{"compound": "černýite (Cu2CdSnS4)", "method": "DFT (LDA)", "remark": "doubtful: the k-points may have missed a band edge, or a crossing of bands", "computed gap between filled and empty levels [eV]": 0.022}